Computed values

## Ni(CH2CHCH2) adsorbate on a Ni/Si-terminated NiSi(010) slab (bulk axes b < a < c)
rev-vdW-DF2 results
net Bader charge on the adsorbate: -0.78 e
work function change on adsorption (one adsorbate per 1.16 nm²): -0.49 eV
highest harmonic wavenumber of the adsorbate: 3115 cm-1

## HBr adsorbed on Mo(110) already carrying 3.6 Br adatoms per square nanometre, slab area 1.12 × 10⁻¹⁴ cm² per cell
rev-vdW-DF2 results
net Bader charge on the adsorbate: -0.08 e
work function change on adsorption: -0.27 eV
highest harmonic wavenumber of the adsorbate: 1831 cm-1

## CH3O adsorbed on Cu(111)
rev-vdW-DF2 results
net Bader charge on the adsorbate: -0.56 e
work function change on adsorption (one adsorbate per 0.9 nm²): -0.47 eV
highest harmonic wavenumber of the adsorbate: 2989 cm-1

## SiBr2CH3 adsorbate on a Si/Ti-terminated (131) slab of C54-type TiSi2 (bulk axes a < b < c)
rev-vdW-DF2 results
remark: some starts fell apart, so it may be short-lived
net Bader charge on the adsorbate: -0.73 e
work function change on adsorption (one adsorbate per 1.11 nm²): 0.04 eV
highest harmonic wavenumber of the adsorbate: 3042 cm-1

## NH3 adsorbed on Ir(111) precovered with 7.8 NH per nm², 1.03 nm² cell
rev-vdW-DF2 results
net Bader charge on the adsorbate: 0.14 e
work function change on adsorption: -0.43 eV
highest harmonic wavenumber of the adsorbate: 3422 cm-1

## BH2 adsorbed on Rh(111) already carrying 4.0 Cl adatoms per square nanometre, slab area 1.01 × 10⁻¹⁴ cm² per cell
rev-vdW-DF2 results
net Bader charge on the adsorbate: 0.14 e
work function change on adsorption: 0.05 eV
highest harmonic wavenumber of the adsorbate: 2509 cm-1

## pyridine adsorbed on bare rutile SnO2(110), coverage 0.78 per nm², intact
r2SCAN+rVV10 results
net Bader charge on the adsorbate: 0.17 e
vacuum level shift on adsorption: -1.45 eV

## SiH3Me adsorbed on α-cristobalite SiO2(101) with 4.9 single silanols per nm², molecular adsorption, coverage 0.61 nm⁻²
r2SCAN+rVV10 results
net Bader charge on the adsorbate: 0.03 e
vacuum level shift on adsorption: -0.05 eV

## SiCl3 adsorbed on Si-terminated tetragonal MoSi2(112) precovered with 3.2 CH per nm², slab area 1.24 × 10⁻¹⁴ cm² per cell
rev-vdW-DF2 results
net Bader charge on the adsorbate: -0.37 e
work function change on adsorption: 0.52 eV
highest harmonic wavenumber of the adsorbate: 529 cm-1

## MoF6 on the hydroxylated (0001) surface of hexagonal La2O3 carrying 10.0 OH groups per nm², molecular adsorption, coverage 0.83 nm⁻²
r2SCAN+rVV10 results
remark: one of several forms of this termination; the surface is metastable, as it has a lower form; a bond of the surface opens
net Bader charge on the adsorbate: -0.82 e
vacuum level shift on adsorption: 1.43 eV

## AlMe2Cl adsorbed on amorphous Si3N4 with 4.3 F and 4.3 NH per nm², molecular adsorption, coverage 0.86 nm⁻²
r2SCAN+rVV10 results
remark: one small patch, and a learned potential made the glass; the surface is metastable, as it has a lower form
net Bader charge on the adsorbate: 0.03 e
vacuum level shift on adsorption: 0.94 eV

## CF3C(O)CHC(CF)O adsorbed on Ru(0001)
rev-vdW-DF2 results
net Bader charge on the adsorbate: -1.55 e
work function change on adsorption (one adsorbate per 1.59 nm²): 0.25 eV
highest harmonic wavenumber of the adsorbate: 3024 cm-1

## atomic H adsorbed on Ni-terminated δ-Ni2Si(100) (axes b < a < c)
rev-vdW-DF2 results
net Bader charge on the adsorbate: -0.22 e
work function change on adsorption (one adsorbate per 1.05 nm²): 0.05 eV
highest harmonic wavenumber of the adsorbate: 1289 cm-1

## SiMe3(NMe2) adsorbed on Si(111), with one CH3 on each top Si atom, molecular adsorption, coverage 0.87 nm⁻²
r2SCAN+rVV10 results
net Bader charge on the adsorbate: 0.00 e
vacuum level shift on adsorption: -0.12 eV

## hydroxylated monoclinic HfO2(-111) (2.3 terminal OH and 2.3 bridging OH per nm²) with adsorbed Mo(C6H6)2, molecular adsorption, coverage 0.76 nm⁻²
r2SCAN+rVV10 results
net Bader charge on the adsorbate: 0.04 e
vacuum level shift on adsorption: -0.37 eV

## atomic O adsorbed on Al-terminated RuAl(100) precovered with 14.0 O per nm², 1.07 nm² cell
rev-vdW-DF2 results
remark: the surface itself rearranges; the layer rearranges into a lower form than its reference; may include a further rebuilding of the surface
net Bader charge on the adsorbate: -1.61 e
work function change on adsorption: -0.04 eV
highest harmonic wavenumber of the adsorbate: 574 cm-1